{"compound": "SiO2 on the polar faces of 4H-SiC (model 4)", "system": "regular C-C bond with added F (charge +1; 0.2 Å into the 4H-SiC from the interface at the Si face (0001) of 4H-SiC; nearest its centre are C at 1.0 Å, C at 1.6 Å and C at 1.9 Å) in a stack", "method": "PBEsol on HSE06 geometries", "remark": "atoms' shifts narrowly missed their lab check; one small model of the interface; the passivant doesn't stay bonded at the defect; a bond of the stack has broken; the named bond stays whole, and another breaks", "initial-state Si 2p XPS shift produced by the defect at a single atomic site 4.4 Å from its center [eV]": 0.17}
{"compound": "SiO2 on Si(001)", "system": "Si dangling bond (backed by three Si, a model of the Pb1 centre) with added Br (charge 0; at the interface; nearest its centre are Br at 1.1 Å, Si at 1.1 Å and Si at 2.6 Å) in a stack", "method": "PBEsol on HSE06 geometries", "remark": "atoms' shifts narrowly missed their lab check; one small model of the interface", "initial-state Si 2p XPS shift produced by the defect at a single atomic site 3.7 Å from its center [eV]": -0.01, "initial-state O 1s core-electron binding energy shift (ΔCEBE) induced by the defect on one atom lying 3.8 Å from its centre, the lower in value of 2 classes at that radius [eV]": -0.09, "initial-state O 1s core-electron binding energy shift (ΔCEBE) induced by the defect on one atom lying 3.8 Å from its centre, the higher in value of 2 classes at that radius [eV]": -0.03, "initial-state O 1s XPS shift produced by the defect at a single atomic site 3.9 Å from its center [eV]": -0.08, "initial-state O 1s XPS shift produced by the defect at a single atomic site 4.0 Å from its center [eV]": 0.06, "initial-state O 1s XPS shift produced by the defect at a single atomic site 4.1 Å from its center [eV]": 0.04}
{"compound": "SiO2/Si0.5Ge0.5(001) system with the in-plane lattice parameter fixed to that of Si", "system": "interstitial H (charge -1; 2.0 Å into the amorphous SiO2 from the interface; nearest its centre are H at 0.0 Å, Si at 1.5 Å and O at 2.4 Å) in a stack", "method": "PBEsol on HSE06 geometries", "remark": "atoms' shifts narrowly missed their lab check; one small model of the interface; the alloy is an ordered stand-in", "initial-state Si 2p XPS shift produced by the defect at a single atomic site 1.5 Å from its center [eV]": -0.83, "initial-state O 1s XPS shift produced by the defect at a single atomic site 2.4 Å from its center [eV]": -0.75, "initial-state O 1s core-electron binding energy shift (ΔCEBE) induced by the defect on one atom lying 2.5 Å from its centre, the lower in value of 2 classes at that radius [eV]": -0.47, "initial-state O 1s core-electron binding energy shift (ΔCEBE) induced by the defect on one atom lying 2.5 Å from its centre, the higher in value of 2 classes at that radius [eV]": -0.41, "initial-state Si 2p XPS shift produced by the defect at a single atomic site 2.6 Å from its center [eV]": -0.47, "initial-state O 1s core-electron binding energy shift (ΔCEBE) induced by the defect on one atom lying 2.6 Å from its centre, the lower in value of 2 classes at that radius [eV]": -0.38}
{"compound": "amorphous SiO2 on single-layer MoS2", "system": "O vacancy (charge 0; 7.6 Å into the amorphous SiO2 from the interface; nearest its centre are Si at 1.4 Å, Si at 1.4 Å and O at 2.3 Å) in a stack", "method": "PBEsol on HSE06+D3(BJ) geometries", "remark": "atoms' shifts narrowly missed their lab check; one small model of the interface", "initial-state Si 2p XPS shift produced by the defect at a single atomic site 3.9 Å from its center [eV]": -0.04, "initial-state Si 2p XPS shift produced by the defect at a single atomic site 4.0 Å from its center [eV]": -0.03}